Ag2HgSiS4 [#31], p-type conduction by HSE06 with spin–orbit coupling → S at carrier concentration 1e+18 cm⁻³ and T = 900 K 681 μV/K, S at carrier concentration 1e+19 cm⁻³ and T = 900 K 483 μV/K, S at carrier concentration 1e+20 cm⁻³ and T = 900 K 291 μV/K, S at carrier concentration 1e+21 cm⁻³ and T = 900 K 128 μV/K
Sc2Te3 [R-3], electrons by HSE06 with spin–orbit coupling → S at carrier concentration 1e+18 cm⁻³ and T = 900 K 165 μV/K, S at carrier concentration 1e+19 cm⁻³ and T = 900 K -170 μV/K, S at carrier concentration 1e+20 cm⁻³ and T = 900 K -329 μV/K, S at carrier concentration 1e+21 cm⁻³ and T = 900 K -137 μV/K
La2Mo2O9 [#1], conduction electrons by HSE06 with spin–orbit coupling (remark: The electrons are so heavy that they may hop rather than move in bands, which the calculation assumes) → S at carrier concentration 1e+18 cm⁻³ and T = 900 K -791 μV/K, S at carrier concentration 1e+19 cm⁻³ and T = 900 K -592 μV/K, S at carrier concentration 1e+20 cm⁻³ and T = 900 K -394 μV/K, S at carrier concentration 1e+21 cm⁻³ and T = 900 K -198 μV/K
Ta3Ga2 [P4/mbm], holes by HSE06 with spin–orbit coupling → S at carrier concentration 1e+18 cm⁻³ and T = 900 K 21 μV/K, S at carrier concentration 1e+19 cm⁻³ and T = 900 K 21 μV/K, S at carrier concentration 1e+20 cm⁻³ and T = 900 K 20 μV/K, S at carrier concentration 1e+21 cm⁻³ and T = 900 K 18 μV/K
ZnGeAsP [#24], p-type conduction by r²SCAN with spin–orbit coupling (remark: The undoped crystal's own electrons and holes change the coefficient by 10 μV/K or more up to 10¹⁸ per cm³ at 900 K, and the second set's often at heavier doping and lower temperature too. Those values hang on the gap, and on giving electrons and holes the same relaxation time. r2SCAN usually makes a gap too narrow. HSE06 gives these bands a gap of 1.60 eV) → S at carrier concentration 1e+18 cm⁻³ and T = 900 K 639 μV/K, S at carrier concentration 1e+19 cm⁻³ and T = 900 K 453 μV/K, S at carrier concentration 1e+20 cm⁻³ and T = 900 K 265 μV/K, S at carrier concentration 1e+21 cm⁻³ and T = 900 K 113 μV/K
ZnGaAlTeSe3 [#1], conduction electrons by HSE06 with spin–orbit coupling → S at carrier concentration 1e+18 cm⁻³ and T = 900 K -567 μV/K, S at carrier concentration 1e+19 cm⁻³ and T = 900 K -376 μV/K, S at carrier concentration 1e+20 cm⁻³ and T = 900 K -217 μV/K, S at carrier concentration 1e+21 cm⁻³ and T = 900 K -108 μV/K
AgInTeSe [Cc], holes by r²SCAN with spin–orbit coupling (remark: The undoped crystal's own electrons and holes change the coefficient by 10 μV/K or more up to 10¹⁸ per cm³ at 600 K and up to 10¹⁹ at 900 K, and the second set's often at heavier doping and lower temperature too. Those values, of which some even have their sign reversed, hang on the gap, and on giving electrons and holes the same relaxation time. r2SCAN usually makes a gap too narrow. HSE06 gives these bands a gap of 0.81 eV) → S at carrier concentration 1e+18 cm⁻³ and T = 900 K -130 μV/K, S at carrier concentration 1e+19 cm⁻³ and T = 900 K 317 μV/K, S at carrier concentration 1e+20 cm⁻³ and T = 900 K 264 μV/K, S at carrier concentration 1e+21 cm⁻³ and T = 900 K 118 μV/K
Ga3AlP4 [#215], p-type conduction by r²SCAN with spin–orbit coupling → S at carrier concentration 1e+18 cm⁻³ and T = 900 K 696 μV/K, S at carrier concentration 1e+19 cm⁻³ and T = 900 K 498 μV/K, S at carrier concentration 1e+20 cm⁻³ and T = 900 K 303 μV/K, S at carrier concentration 1e+21 cm⁻³ and T = 900 K 127 μV/K
BaSrZn2F8 [#82], p-type conduction by HSE06 with spin–orbit coupling → S at carrier concentration 1e+18 cm⁻³ and T = 900 K 781 μV/K, S at carrier concentration 1e+19 cm⁻³ and T = 900 K 582 μV/K, S at carrier concentration 1e+20 cm⁻³ and T = 900 K 384 μV/K, S at carrier concentration 1e+21 cm⁻³ and T = 900 K 189 μV/K
LaMg3As3 [#194], conduction electrons by r²SCAN with spin–orbit coupling (remark: The undoped crystal's own electrons and holes change the coefficient by 10 μV/K or more up to 10¹⁸ per cm³ at 900 K, and the second set's often at heavier doping and lower temperature too. Those values hang on the gap, and on giving electrons and holes the same relaxation time. r2SCAN usually makes a gap too narrow. HSE06 gives these bands a gap of 1.20 eV) → S at carrier concentration 1e+18 cm⁻³ and T = 900 K -613 μV/K, S at carrier concentration 1e+19 cm⁻³ and T = 900 K -484 μV/K, S at carrier concentration 1e+20 cm⁻³ and T = 900 K -289 μV/K, S at carrier concentration 1e+21 cm⁻³ and T = 900 K -110 μV/K
Ba3Bi2O8 [#166], conduction electrons by HSE06 with spin–orbit coupling → S at carrier concentration 1e+18 cm⁻³ and T = 900 K -520 μV/K, S at carrier concentration 1e+19 cm⁻³ and T = 900 K -324 μV/K, S at carrier concentration 1e+20 cm⁻³ and T = 900 K -147 μV/K
Zn3TeS2 [#9], conduction electrons by r²SCAN with spin–orbit coupling → S at carrier concentration 1e+18 cm⁻³ and T = 900 K -411 μV/K, S at carrier concentration 1e+19 cm⁻³ and T = 900 K -222 μV/K, S at carrier concentration 1e+20 cm⁻³ and T = 900 K -81 μV/K
YScIn2O6 [R3], holes by HSE06 with spin–orbit coupling → S at carrier concentration 1e+18 cm⁻³ and T = 900 K 896 μV/K, S at carrier concentration 1e+19 cm⁻³ and T = 900 K 698 μV/K, S at carrier concentration 1e+20 cm⁻³ and T = 900 K 499 μV/K, S at carrier concentration 1e+21 cm⁻³ and T = 900 K 301 μV/K
ThReB4 [#65], conduction electrons by HSE06 with spin–orbit coupling → S at carrier concentration 1e+18 cm⁻³ and T = 900 K -11 μV/K, S at carrier concentration 1e+19 cm⁻³ and T = 900 K -11 μV/K, S at carrier concentration 1e+20 cm⁻³ and T = 900 K -11 μV/K, S at carrier concentration 1e+21 cm⁻³ and T = 900 K -9 μV/K
Cu3AsSe3S [#8], p-type conduction by r²SCAN with spin–orbit coupling (remark: The undoped crystal's own electrons and holes change the coefficient by 10 μV/K or more up to 10²¹ per cm³ at 300 K, up to 10²¹ at 600 K and up to 10²¹ at 900 K, and the second set's often at heavier doping and lower temperature too. Those values hang on the overlap, and on giving electrons and holes the same relaxation time. r2SCAN can close a real gap. HSE06 gives these bands no gap) → S at carrier concentration 1e+18 cm⁻³ and T = 900 K 47 μV/K, S at carrier concentration 1e+19 cm⁻³ and T = 900 K 48 μV/K, S at carrier concentration 1e+20 cm⁻³ and T = 900 K 50 μV/K, S at carrier concentration 1e+21 cm⁻³ and T = 900 K 65 μV/K
KYS2 [#166], p-type conduction by HSE06 with spin–orbit coupling → S at carrier concentration 1e+18 cm⁻³ and T = 900 K 713 μV/K, S at carrier concentration 1e+19 cm⁻³ and T = 900 K 516 μV/K, S at carrier concentration 1e+20 cm⁻³ and T = 900 K 322 μV/K, S at carrier concentration 1e+21 cm⁻³ and T = 900 K 156 μV/K
alpha-Bi2O2(SeO3) [Aem2], holes by HSE06 with spin–orbit coupling → S at carrier concentration 1e+18 cm⁻³ and T = 900 K 719 μV/K, S at carrier concentration 1e+19 cm⁻³ and T = 900 K 521 μV/K, S at carrier concentration 1e+20 cm⁻³ and T = 900 K 323 μV/K, S at carrier concentration 1e+21 cm⁻³ and T = 900 K 131 μV/K
Hg(IO3)2 [P21], holes by r²SCAN with spin–orbit coupling → S at carrier concentration 1e+18 cm⁻³ and T = 900 K 747 μV/K, S at carrier concentration 1e+19 cm⁻³ and T = 900 K 549 μV/K, S at carrier concentration 1e+20 cm⁻³ and T = 900 K 352 μV/K, S at carrier concentration 1e+21 cm⁻³ and T = 900 K 170 μV/K
pentahydroborite (CaB2O(OH)6·2H2O), conduction electrons by r²SCAN with spin–orbit coupling → S at carrier concentration 1e+18 cm⁻³ and T = 900 K -562 μV/K, S at carrier concentration 1e+19 cm⁻³ and T = 900 K -365 μV/K, S at carrier concentration 1e+20 cm⁻³ and T = 900 K -179 μV/K
MgCd2O3 [#9], p-type conduction by HSE06 with spin–orbit coupling → S at carrier concentration 1e+18 cm⁻³ and T = 900 K 844 μV/K, S at carrier concentration 1e+19 cm⁻³ and T = 900 K 646 μV/K, S at carrier concentration 1e+20 cm⁻³ and T = 900 K 448 μV/K, S at carrier concentration 1e+21 cm⁻³ and T = 900 K 254 μV/K
SrCF [#12], conduction electrons by HSE06 with spin–orbit coupling → S at carrier concentration 1e+18 cm⁻³ and T = 900 K -713 μV/K, S at carrier concentration 1e+19 cm⁻³ and T = 900 K -515 μV/K, S at carrier concentration 1e+20 cm⁻³ and T = 900 K -319 μV/K, S at carrier concentration 1e+21 cm⁻³ and T = 900 K -144 μV/K
Ca12Al14O33 [#82], conduction electrons by r²SCAN with spin–orbit coupling → S at carrier concentration 1e+18 cm⁻³ and T = 900 K -557 μV/K, S at carrier concentration 1e+19 cm⁻³ and T = 900 K -360 μV/K, S at carrier concentration 1e+20 cm⁻³ and T = 900 K -174 μV/K
ZnAlBS4 [#82], conduction electrons by HSE06 with spin–orbit coupling → S at carrier concentration 1e+18 cm⁻³ and T = 900 K -627 μV/K, S at carrier concentration 1e+19 cm⁻³ and T = 900 K -431 μV/K, S at carrier concentration 1e+20 cm⁻³ and T = 900 K -253 μV/K, S at carrier concentration 1e+21 cm⁻³ and T = 900 K -117 μV/K
Sr4SnS5 [#79], conduction electrons by r²SCAN with spin–orbit coupling → S at carrier concentration 1e+18 cm⁻³ and T = 900 K -679 μV/K, S at carrier concentration 1e+19 cm⁻³ and T = 900 K -482 μV/K, S at carrier concentration 1e+20 cm⁻³ and T = 900 K -290 μV/K, S at carrier concentration 1e+21 cm⁻³ and T = 900 K -128 μV/K
TlP5 [Pmc21], electrons by HSE06 with spin–orbit coupling → S at carrier concentration 1e+18 cm⁻³ and T = 900 K -680 μV/K, S at carrier concentration 1e+19 cm⁻³ and T = 900 K -482 μV/K, S at carrier concentration 1e+20 cm⁻³ and T = 900 K -288 μV/K, S at carrier concentration 1e+21 cm⁻³ and T = 900 K -109 μV/K
SnO [#29], p-type conduction by HSE06 with spin–orbit coupling → S at carrier concentration 1e+18 cm⁻³ and T = 900 K 671 μV/K, S at carrier concentration 1e+19 cm⁻³ and T = 900 K 473 μV/K, S at carrier concentration 1e+20 cm⁻³ and T = 900 K 278 μV/K, S at carrier concentration 1e+21 cm⁻³ and T = 900 K 105 μV/K
Mg2ZnN2 [#139], conduction electrons by HSE06 with spin–orbit coupling → S at carrier concentration 1e+18 cm⁻³ and T = 900 K -650 μV/K, S at carrier concentration 1e+19 cm⁻³ and T = 900 K -460 μV/K, S at carrier concentration 1e+20 cm⁻³ and T = 900 K -266 μV/K, S at carrier concentration 1e+21 cm⁻³ and T = 900 K -106 μV/K
Ba2Sr2P2O [#139], conduction electrons by r²SCAN with spin–orbit coupling (remark: The undoped crystal's own electrons and holes change the coefficient by 10 μV/K or more up to 10¹⁸ per cm³ at 900 K, and the second set's often at heavier doping and lower temperature too. Those values hang on the gap, and on giving electrons and holes the same relaxation time. r2SCAN usually makes a gap too narrow. HSE06 gives these bands a gap of 1.19 eV) → S at carrier concentration 1e+18 cm⁻³ and T = 900 K -472 μV/K, S at carrier concentration 1e+19 cm⁻³ and T = 900 K -314 μV/K, S at carrier concentration 1e+20 cm⁻³ and T = 900 K -142 μV/K
eta-TiNi3, conduction electrons by HSE06 with spin–orbit coupling → S at carrier concentration 1e+18 cm⁻³ and T = 900 K 26 μV/K, S at carrier concentration 1e+19 cm⁻³ and T = 900 K 26 μV/K, S at carrier concentration 1e+20 cm⁻³ and T = 900 K 25 μV/K, S at carrier concentration 1e+21 cm⁻³ and T = 900 K 20 μV/K
alpha-HfNBr, conduction electrons by HSE06 with spin–orbit coupling → S at carrier concentration 1e+18 cm⁻³ and T = 900 K -590 μV/K, S at carrier concentration 1e+19 cm⁻³ and T = 900 K -391 μV/K, S at carrier concentration 1e+20 cm⁻³ and T = 900 K -194 μV/K, S at carrier concentration 1e+21 cm⁻³ and T = 900 K -38 μV/K
CaY2F8 [#42], p-type conduction by r²SCAN with spin–orbit coupling (remark: The holes are so heavy that they may hop rather than move in bands, which the calculation assumes) → S at carrier concentration 1e+18 cm⁻³ and T = 900 K 912 μV/K, S at carrier concentration 1e+19 cm⁻³ and T = 900 K 714 μV/K, S at carrier concentration 1e+20 cm⁻³ and T = 900 K 516 μV/K, S at carrier concentration 1e+21 cm⁻³ and T = 900 K 319 μV/K
MgAlON [Pca21], holes by HSE06 with spin–orbit coupling → S at carrier concentration 1e+18 cm⁻³ and T = 900 K 733 μV/K, S at carrier concentration 1e+19 cm⁻³ and T = 900 K 535 μV/K, S at carrier concentration 1e+20 cm⁻³ and T = 900 K 337 μV/K, S at carrier concentration 1e+21 cm⁻³ and T = 900 K 147 μV/K